* gas-phase reaction SbCl2(NCO) → SbCl2 + NCO: a collision-limit estimate on ωB97M(2)//PBE0-D3(BJ) (remark: not checked against measurements) maximum possible log10 k∞ at 200 °C, k∞ in s⁻¹ -18.6, maximum possible log10 k∞ at 300 °C, k∞ in s⁻¹ -12.1, maximum possible log10 k∞ at 400 °C, k∞ in s⁻¹ -7.6
* gas-phase reaction SbCl2(OH) → SbCl2 + OH: a collision-limit estimate on ωB97M(2)//PBE0-D3(BJ) (remark: not checked against measurements) maximum possible log10 k∞ at 200 °C, k∞ in s⁻¹ -22.1, maximum possible log10 k∞ at 300 °C, k∞ in s⁻¹ -15.2, maximum possible log10 k∞ at 400 °C, k∞ in s⁻¹ -10.3
* gas-phase reaction OsO → Os + O: a collision-limit estimate on ωB97M(2)//PBE0-D3(BJ) (remark: not checked against measurements; spin-orbit coupling is treated only roughly; a ground state's spin is unsure) maximum possible log10 k∞ at 200 °C, k∞ in s⁻¹ -39.3, maximum possible log10 k∞ at 300 °C, k∞ in s⁻¹ -29.6, maximum possible log10 k∞ at 400 °C, k∞ in s⁻¹ -22.9
* gas-phase reaction Ti(NH2)2(NMe2)2 → Ti(NH2)2(NMe2) + NMe2: a collision-limit estimate on ωB97M(2)//PBE0-D3(BJ) (remark: not checked against measurements) maximum possible log10 k∞ at 200 °C, k∞ in s⁻¹ -16.2, maximum possible log10 k∞ at 300 °C, k∞ in s⁻¹ -10.0, maximum possible log10 k∞ at 400 °C, k∞ in s⁻¹ -5.6
* gas-phase reaction TaEtCl4 → TaEtCl3 + Cl: a collision-limit estimate on ωB97M-V//PBE0-D3(BJ) (remark: not checked against measurements) maximum possible log10 k∞ at 200 °C, k∞ in s⁻¹ -23.0, maximum possible log10 k∞ at 300 °C, k∞ in s⁻¹ -16.0, maximum possible log10 k∞ at 400 °C, k∞ in s⁻¹ -11.0
* gas-phase reaction TaCl4(NH2) → TaCl4 + NH2: a collision-limit estimate on CCSD(T)//PBE0-D3(BJ) (remark: not checked against measurements) maximum possible log10 k∞ at 200 °C, k∞ in s⁻¹ -20.3, maximum possible log10 k∞ at 300 °C, k∞ in s⁻¹ -13.6, maximum possible log10 k∞ at 400 °C, k∞ in s⁻¹ -8.8
* gas-phase reaction W(OEt)5 → W(OEt)4 + OEt: a collision-limit estimate on ωB97M(2)//PBE0-D3(BJ) (remark: not checked against measurements) maximum possible log10 k∞ at 200 °C, k∞ in s⁻¹ -15.0, maximum possible log10 k∞ at 300 °C, k∞ in s⁻¹ -8.9, maximum possible log10 k∞ at 400 °C, k∞ in s⁻¹ -4.6
* gas-phase reaction IrI2 → IrI + I: a collision-limit estimate on CCSD(T)//PBE0-D3(BJ) (remark: not checked against measurements; spin-orbit coupling is treated only roughly) maximum possible log10 k∞ at 200 °C, k∞ in s⁻¹ -14.0, maximum possible log10 k∞ at 300 °C, k∞ in s⁻¹ -8.6, maximum possible log10 k∞ at 400 °C, k∞ in s⁻¹ -4.9
* the gas-phase reaction Mg(NEt2)2 → Mg(NEt2) + NEt2: a collision-limit estimate on ωB97M(2)//PBE0-D3(BJ) (remark: not checked against measurements) maximum possible log10 k∞ at 200 °C, k∞ in s⁻¹ -13.0, maximum possible log10 k∞ at 300 °C, k∞ in s⁻¹ -7.3, maximum possible log10 k∞ at 400 °C, k∞ in s⁻¹ -3.3
* the gas-phase reaction Zr(NMe2)3(NEtMe) → Zr(NMe2)3 + NEtMe: a collision-limit estimate on CCSD(T)//PBE0-D3(BJ) (remark: not checked against measurements) maximum possible log10 k∞ at 200 °C, k∞ in s⁻¹ -21.5, maximum possible log10 k∞ at 300 °C, k∞ in s⁻¹ -14.3, maximum possible log10 k∞ at 400 °C, k∞ in s⁻¹ -9.3
* gas-phase reaction GeCl(OH)3 → Ge(OH)3 + Cl: a collision-limit estimate on CCSD(T)//PBE0-D3(BJ) (remark: not checked against measurements) maximum possible log10 k∞ at 200 °C, k∞ in s⁻¹ -27.6, maximum possible log10 k∞ at 300 °C, k∞ in s⁻¹ -19.8, maximum possible log10 k∞ at 400 °C, k∞ in s⁻¹ -14.3
* gas-phase reaction CrO2(OtBu)2 → CrO2(OtBu) + OtBu: a collision-limit estimate on PBE0-D3(BJ) (remark: not checked against measurements) maximum possible log10 k∞ at 200 °C, k∞ in s⁻¹ -10.4, maximum possible log10 k∞ at 300 °C, k∞ in s⁻¹ -4.9, maximum possible log10 k∞ at 400 °C, k∞ in s⁻¹ -1.0
* the gas-phase reaction HfF(OMe)3 → HfF(OMe)2 + OMe: a collision-limit estimate on PBE0-D3(BJ) (remark: not checked against measurements) maximum possible log10 k∞ at 200 °C, k∞ in s⁻¹ -31.6, maximum possible log10 k∞ at 300 °C, k∞ in s⁻¹ -22.5, maximum possible log10 k∞ at 400 °C, k∞ in s⁻¹ -16.1
* the gas-phase reaction RuCpH(CO)2 → RuCp(CO)2 + H: a collision-limit estimate on PBE0-D3(BJ) (remark: not checked against measurements) maximum possible log10 k∞ at 200 °C, k∞ in s⁻¹ -16.6, maximum possible log10 k∞ at 300 °C, k∞ in s⁻¹ -10.8, maximum possible log10 k∞ at 400 °C, k∞ in s⁻¹ -6.7
* gas-phase reaction GeH3(OSiMe3) → GeH3 + OSiMe3: a collision-limit estimate on ωB97M-V//PBE0-D3(BJ) (remark: not checked against measurements) maximum possible log10 k∞ at 200 °C, k∞ in s⁻¹ -28.9, maximum possible log10 k∞ at 300 °C, k∞ in s⁻¹ -20.7, maximum possible log10 k∞ at 400 °C, k∞ in s⁻¹ -14.9
* gas-phase reaction [Bi(OSiMe3)3]2 → 2 Bi(OSiMe3)3: a collision-limit estimate on ωB97M(2)//PBE0-D3(BJ) (remark: not checked against measurements) maximum possible log10 k∞ at 200 °C, k∞ in s⁻¹ 11.4
* gas-phase reaction WCl(OiPr)5 → W(OiPr)5 + Cl: a collision-limit estimate on ωB97M(2)//PBE0-D3(BJ) (remark: not checked against measurements) maximum possible log10 k∞ at 200 °C, k∞ in s⁻¹ -20.4, maximum possible log10 k∞ at 300 °C, k∞ in s⁻¹ -13.8, maximum possible log10 k∞ at 400 °C, k∞ in s⁻¹ -9.1
* gas-phase reaction ZrCl3 → ZrCl2 + Cl: a collision-limit estimate on r2SCAN-D4//PBE0-D3(BJ) (remark: not checked against measurements; a ground state's spin is unsure) maximum possible log10 k∞ at 200 °C, k∞ in s⁻¹ -39.8, maximum possible log10 k∞ at 300 °C, k∞ in s⁻¹ -29.9, maximum possible log10 k∞ at 400 °C, k∞ in s⁻¹ -22.9
* gas-phase reaction AsH2(NiPr2) → AsH2 + NiPr2: a collision-limit estimate on r2SCAN-D4//PBE0-D3(BJ) (remark: not checked against measurements) maximum possible log10 k∞ at 200 °C, k∞ in s⁻¹ -1.5, maximum possible log10 k∞ at 300 °C, k∞ in s⁻¹ 2.1, maximum possible log10 k∞ at 400 °C, k∞ in s⁻¹ 4.5
* gas-phase reaction [Ca(NH2)2]2 → 2 Ca(NH2)2: a collision-limit estimate on CCSD(T)//PBE0-D3(BJ) (remark: not checked against measurements) maximum possible log10 k∞ at 200 °C, k∞ in s⁻¹ -14.5, maximum possible log10 k∞ at 300 °C, k∞ in s⁻¹ -8.5, maximum possible log10 k∞ at 400 °C, k∞ in s⁻¹ -4.3
* gas-phase reaction BiH2(SiMe3) → BiH2 + SiMe3: a collision-limit estimate on ωB97M(2)//PBE0-D3(BJ) (remark: not checked against measurements) maximum possible log10 k∞ at 200 °C, k∞ in s⁻¹ -8.0, maximum possible log10 k∞ at 300 °C, k∞ in s⁻¹ -3.5, maximum possible log10 k∞ at 400 °C, k∞ in s⁻¹ -0.4
* gas-phase reaction Ru(Me-amd)2(CO)2 → Ru(Me-amd)(CO)2 + Me-amd, Me-amd: N,N'-dimethylacetamidinato: a collision-limit estimate on CCSD(T)//PBE0-D3(BJ) (remark: not checked against measurements; the program warned about an electronic state) maximum possible log10 k∞ at 200 °C, k∞ in s⁻¹ -15.4, maximum possible log10 k∞ at 300 °C, k∞ in s⁻¹ -8.9, maximum possible log10 k∞ at 400 °C, k∞ in s⁻¹ -4.3
* the gas-phase reaction TiF2(OH)2 → TiF(OH)2 + F: a collision-limit estimate on CCSD(T)//PBE0-D3(BJ) (remark: not checked against measurements) maximum possible log10 k∞ at 200 °C, k∞ in s⁻¹ -44.3, maximum possible log10 k∞ at 300 °C, k∞ in s⁻¹ -33.6, maximum possible log10 k∞ at 400 °C, k∞ in s⁻¹ -26.2
* gas-phase reaction BPh3 → BPh2 + Ph: a collision-limit estimate on CCSD(T)//PBE0-D3(BJ) (remark: not checked against measurements) maximum possible log10 k∞ at 200 °C, k∞ in s⁻¹ -32.9, maximum possible log10 k∞ at 300 °C, k∞ in s⁻¹ -23.4, maximum possible log10 k∞ at 400 °C, k∞ in s⁻¹ -16.8